When the (11-20) facet of rhombohedral BaZrO2 (R3m) (slab thickness = 7.5 Å) is calculated with MACE-MPA-0 (machine-learned potential), the surface energy is 0.0 J/m2.
We ran GGA-PBE on the (110) surface of PtNiSi2 (Pmc21) (8.8 Å film) (remark: doubtful: it includes the strain energy of another functional's geometry) and found that its surface energy is 1.4 J/m2.
When the (001) facet of trirutile-type MgTa2O6 (slab thickness = 13.8 Å) is calculated with GGA-PBE (remark: doubtful: it includes the strain energy of another functional's geometry), the surface energy is 2.0 J/m2.
When the (110) surface of ScTaGe4 (F222) (6.6 Å film) is calculated with r2SCAN meta-GGA (remark: doubtful: it includes the strain energy of another functional's geometry), the surface energy is 1.3 J/m2.
We ran SCAN on the (001) facet of tetragonal MgC2 (I4/mmm) (slab thickness = 8.4 Å) (remark: doubtful: it includes the strain energy of another functional's geometry) and found that its surface energy is 1.1 J/m2.
When the (110) facet of tetragonal NbFeZn2 (P4/mmm) (slab thickness = 5.8 Å) is calculated with MACE-MPA-0 (machine-learned potential), the surface energy is 1.5 J/m2.
When the (001) facet of orthorhombic ZrGaH3 (Cmcm) (slab thickness = 8.2 Å) is calculated with SevenNet-0 (machine-learned potential) (remark: doubtful: the cell's symmetry or starting geometry may have kept it from a lower structure), the surface energy is 0.7 J/m2.
When the (0001) surface of C40 VSi2 (P6222) (8.4 Å film) is calculated with GGA-PBEsol, the surface energy is 2.4 J/m2.
We ran rigid-ion Morse (force field) on the (010) facet of orthorhombic MgZnO2 (Pmc2_1) (slab thickness = 16.8 Å) and found that its surface energy is 1.2 J/m2.
When the (001) facet of fcc Yb (Fm-3m) (slab thickness = 5.4 Å) is calculated with LAK (remark: doubtful: it includes the strain energy of another functional's geometry), the surface energy is 0.5 J/m2.
We ran PET-OMAD-S+D3(BJ) (machine-learned potential) on the (001) facet of B1 LiCl (slab thickness = 12.8 Å) and found that its surface energy is 0.4 J/m2.
When the (11-20) facet of rhombohedral CdZnSeTe (R3m) (slab thickness = 15.3 Å) is calculated with r2SCAN meta-GGA (remark: doubtful: it includes the strain energy of another functional's geometry), the surface energy is 0.3 J/m2.